First-principles data

Formula  Space group  System  Theory  Remark  Result
Re2C  P6_3/mmc  at the r2SCAN equilibrium geometry  LAK  -  (ρ₀λ)_a, constant mean free path 16.3 ×10⁻¹⁶ Ω m²; resistivity–mean free path product for transport along c, constant-λ approximation 6.88 ×10⁻¹⁶ Ω m²; ρ0λ from the directionally averaged conductivity in the constant-mean-free-path approximation 11.2 ×10⁻¹⁶ Ω m²
TaRhTe4  Pmn21  r2SCAN structure, axes a < b < c  r2SCAN + spin-orbit coupling  without dispersion, so weakly bound layers or chains may lie too far apart; its Fermi surface is small, so slight doping could change this greatly  (ρ₀λ)_a, constant mean free path 128 ×10⁻¹⁶ Ω m²; ρ₀λ product along b (constant mean free path approximation) 932 ×10⁻¹⁶ Ω m²; resistivity–mean free path product for transport along c, constant-λ approximation 520 ×10⁻¹⁶ Ω m²; ρ0λ from the directionally averaged conductivity in the constant-mean-free-path approximation 277 ×10⁻¹⁶ Ω m²
Zr2Sb  I4/mmm  at the r2SCAN equilibrium geometry  r²SCAN  -  (ρ₀λ)_a, constant mean free path 14.0 ×10⁻¹⁶ Ω m²; resistivity–mean free path product for transport along c, constant-λ approximation 30.7 ×10⁻¹⁶ Ω m²; ρ0λ from the directionally averaged conductivity in the constant-mean-free-path approximation 17.1 ×10⁻¹⁶ Ω m²
rock-salt lutetium monosulfide  -  at the r2SCAN equilibrium geometry  r2SCAN + spin-orbit coupling  -  ρ₀ × λ, isotropic constant electron mean free path 9.50 ×10⁻¹⁶ Ω m²
Li2Rh3B2  Pbam  r2SCAN structure, axes c < a < b  HSE06  -  (ρ₀λ)_a, constant mean free path 26.0 ×10⁻¹⁶ Ω m²; ρ₀λ product along b (constant mean free path approximation) 30.5 ×10⁻¹⁶ Ω m²; resistivity–mean free path product for transport along c, constant-λ approximation 17.9 ×10⁻¹⁶ Ω m²; ρ0λ from the directionally averaged conductivity in the constant-mean-free-path approximation 23.6 ×10⁻¹⁶ Ω m²
Rb2Au3Tl  Pmma  r2SCAN-relaxed structure, a < b < c  r²SCAN  -  (ρ₀λ)_a, constant mean free path 66.8 ×10⁻¹⁶ Ω m²; ρ₀λ product along b (constant mean free path approximation) 138 ×10⁻¹⁶ Ω m²; resistivity–mean free path product for transport along c, constant-λ approximation 130 ×10⁻¹⁶ Ω m²; ρ0λ from the directionally averaged conductivity in the constant-mean-free-path approximation 100 ×10⁻¹⁶ Ω m²
La6Pd13Zn4  Im-3m  at the r2SCAN equilibrium geometry  r2SCAN + spin-orbit coupling  -  ρ₀ × λ, isotropic constant electron mean free path 28.1 ×10⁻¹⁶ Ω m²
delta′-NbN  P63/mmc  r2SCAN structure  LAK  -  (ρ₀λ)_a, constant mean free path 31.5 ×10⁻¹⁶ Ω m²; resistivity–mean free path product for transport along c, constant-λ approximation 22.4 ×10⁻¹⁶ Ω m²; ρ0λ from the directionally averaged conductivity in the constant-mean-free-path approximation 27.7 ×10⁻¹⁶ Ω m²
YAuAl  Pnma  r2SCAN-optimized geometry with lattice parameters b < a < c  r²SCAN  -  (ρ₀λ)_a, constant mean free path 27.8 ×10⁻¹⁶ Ω m²; ρ₀λ product along b (constant mean free path approximation) 11.3 ×10⁻¹⁶ Ω m²; resistivity–mean free path product for transport along c, constant-λ approximation 24.9 ×10⁻¹⁶ Ω m²; ρ0λ from the directionally averaged conductivity in the constant-mean-free-path approximation 18.2 ×10⁻¹⁶ Ω m²
RhGa3  P4_2/mnm  at the r2SCAN equilibrium geometry  GGA-PBEsol  -  (ρ₀λ)_a, constant mean free path 73.4 ×10⁻¹⁶ Ω m²; resistivity–mean free path product for transport along c, constant-λ approximation 35.2 ×10⁻¹⁶ Ω m²; ρ0λ from the directionally averaged conductivity in the constant-mean-free-path approximation 53.9 ×10⁻¹⁶ Ω m²
Nb3B3C  Cmcm  relaxed using the r2SCAN functional, c the shortest axis and b the longest  r2SCAN + spin-orbit coupling  -  (ρ₀λ)_a, constant mean free path 12.6 ×10⁻¹⁶ Ω m²; ρ₀λ product along b (constant mean free path approximation) 39.9 ×10⁻¹⁶ Ω m²; resistivity–mean free path product for transport along c, constant-λ approximation 13.7 ×10⁻¹⁶ Ω m²; ρ0λ from the directionally averaged conductivity in the constant-mean-free-path approximation 16.9 ×10⁻¹⁶ Ω m²
NbRhSi  Pnma  r2SCAN structure, axes b < a < c  r²SCAN  -  (ρ₀λ)_a, constant mean free path 57.4 ×10⁻¹⁶ Ω m²; ρ₀λ product along b (constant mean free path approximation) 41.7 ×10⁻¹⁶ Ω m²; resistivity–mean free path product for transport along c, constant-λ approximation 54.8 ×10⁻¹⁶ Ω m²; ρ0λ from the directionally averaged conductivity in the constant-mean-free-path approximation 50.3 ×10⁻¹⁶ Ω m²
D022 TaPd3  I4/mmm  -  r²SCAN  not checked against measurements  (ρ₀λ)_a, constant mean free path 13.9 ×10⁻¹⁶ Ω m²; resistivity–mean free path product for transport along c, constant-λ approximation 17.9 ×10⁻¹⁶ Ω m²; ρλ averaged over directions at constant λ 15.0 ×10⁻¹⁶ Ω m²
LaRhZn  Pnma  r2SCAN structure, axes b < a < c  LAK  -  (ρ₀λ)_a, constant mean free path 27.4 ×10⁻¹⁶ Ω m²; ρ₀λ product along b (constant mean free path approximation) 16.1 ×10⁻¹⁶ Ω m²; resistivity–mean free path product for transport along c, constant-λ approximation 37.3 ×10⁻¹⁶ Ω m²; ρ0λ from the directionally averaged conductivity in the constant-mean-free-path approximation 23.9 ×10⁻¹⁶ Ω m²
Ca3Hg2  P4/mbm  r2SCAN structure  GGA-PBEsol  -  (ρ₀λ)_a, constant mean free path 18.1 ×10⁻¹⁶ Ω m²; resistivity–mean free path product for transport along c, constant-λ approximation 15.0 ×10⁻¹⁶ Ω m²; ρ0λ from the directionally averaged conductivity in the constant-mean-free-path approximation 16.9 ×10⁻¹⁶ Ω m²
LuPdGa2  Cmcm  after r2SCAN structural relaxation, unit cell with a < c < b  r2SCAN + spin-orbit coupling  -  (ρ₀λ)_a, constant mean free path 13.2 ×10⁻¹⁶ Ω m²; ρ₀λ product along b (constant mean free path approximation) 17.6 ×10⁻¹⁶ Ω m²; resistivity–mean free path product for transport along c, constant-λ approximation 16.2 ×10⁻¹⁶ Ω m²; ρ0λ from the directionally averaged conductivity in the constant-mean-free-path approximation 15.4 ×10⁻¹⁶ Ω m²
BaCuSn2  Cmcm  relaxed using the r2SCAN functional, c the shortest axis and b the longest  HSE06  -  (ρ₀λ)_a, constant mean free path 15.8 ×10⁻¹⁶ Ω m²; ρ₀λ product along b (constant mean free path approximation) 45.5 ×10⁻¹⁶ Ω m²; resistivity–mean free path product for transport along c, constant-λ approximation 14.5 ×10⁻¹⁶ Ω m²; ρ0λ from the directionally averaged conductivity in the constant-mean-free-path approximation 19.5 ×10⁻¹⁶ Ω m²
Mg3TiNi2  Fd-3m  at the r2SCAN equilibrium geometry  r²SCAN  -  ρ₀ × λ, isotropic constant electron mean free path 22.6 ×10⁻¹⁶ Ω m²
LuGa3  Pm-3m  -  TASK  not checked against measurements  ρ₀ × λ, isotropic constant electron mean free path 9.04 ×10⁻¹⁶ Ω m²
SrAu2Sn2  P4/nmm  r2SCAN structure  HSE06  -  (ρ₀λ)_a, constant mean free path 13.8 ×10⁻¹⁶ Ω m²; resistivity–mean free path product for transport along c, constant-λ approximation 22.9 ×10⁻¹⁶ Ω m²; ρ0λ from the directionally averaged conductivity in the constant-mean-free-path approximation 15.9 ×10⁻¹⁶ Ω m²
Li2IrIn  F-43m  -  GGA-PBEsol  not checked against measurements  ρ₀ × λ, isotropic constant electron mean free path 11.3 ×10⁻¹⁶ Ω m²
L21 Pd2ScAl  -  -  r²SCAN  not checked against measurements; the lattice has imaginary phonons at 295 K in one or more functionals  ρ₀ × λ, isotropic constant electron mean free path 9.62 ×10⁻¹⁶ Ω m²
FeSi-type PtAl  -  -  RPBE  not checked against measurements  ρ₀ × λ, isotropic constant electron mean free path 33.0 ×10⁻¹⁶ Ω m²
YPd2Al  P6_3/mmc  at the r2SCAN equilibrium geometry  r²SCAN  -  (ρ₀λ)_a, constant mean free path 10.5 ×10⁻¹⁶ Ω m²; resistivity–mean free path product for transport along c, constant-λ approximation 14.9 ×10⁻¹⁶ Ω m²; ρ0λ from the directionally averaged conductivity in the constant-mean-free-path approximation 11.6 ×10⁻¹⁶ Ω m²
Li2PdSb  F-43m  at the r2SCAN equilibrium geometry  LAK  -  ρ₀ × λ, isotropic constant electron mean free path 11.7 ×10⁻¹⁶ Ω m²
NbIr  Pmma  -  TASK  not checked against measurements; the lattice has imaginary phonons at 295 K in one or more functionals  (ρ₀λ)_a, constant mean free path 11.0 ×10⁻¹⁶ Ω m²; ρ₀λ product along b (constant mean free path approximation) 6.59 ×10⁻¹⁶ Ω m²; resistivity–mean free path product for transport along c, constant-λ approximation 8.38 ×10⁻¹⁶ Ω m²; ρλ averaged over directions at constant λ 8.28 ×10⁻¹⁶ Ω m²
LaPdCd  P-62m  at the r2SCAN equilibrium geometry  LAK  -  (ρ₀λ)_a, constant mean free path 24.9 ×10⁻¹⁶ Ω m²; resistivity–mean free path product for transport along c, constant-λ approximation 12.2 ×10⁻¹⁶ Ω m²; ρ0λ from the directionally averaged conductivity in the constant-mean-free-path approximation 18.5 ×10⁻¹⁶ Ω m²
CsCl-type LiHg  -  at the r2SCAN equilibrium geometry  GGA-PBEsol  -  ρ₀ × λ, isotropic constant electron mean free path 9.16 ×10⁻¹⁶ Ω m²
K4Au7Ge2  R-3m  r2SCAN structure  LAK  -  (ρ₀λ)_a, constant mean free path 54.6 ×10⁻¹⁶ Ω m²; resistivity–mean free path product for transport along c, constant-λ approximation 29.3 ×10⁻¹⁶ Ω m²; ρ0λ from the directionally averaged conductivity in the constant-mean-free-path approximation 42.4 ×10⁻¹⁶ Ω m²
Heusler LuCu2In  -  -  TASK  not checked against measurements  ρ₀ × λ, isotropic constant electron mean free path 13.9 ×10⁻¹⁶ Ω m²
HfRhSn  P-62m  at the r2SCAN equilibrium geometry  r²SCAN  -  (ρ₀λ)_a, constant mean free path 329 ×10⁻¹⁶ Ω m²; resistivity–mean free path product for transport along c, constant-λ approximation 10.4 ×10⁻¹⁶ Ω m²; ρ0λ from the directionally averaged conductivity in the constant-mean-free-path approximation 29.3 ×10⁻¹⁶ Ω m²
OsSi (osmium monosilicide)  Pm-3m  at the r2SCAN equilibrium geometry  HSE06  -  ρ₀ × λ, isotropic constant electron mean free path 15.5 ×10⁻¹⁶ Ω m²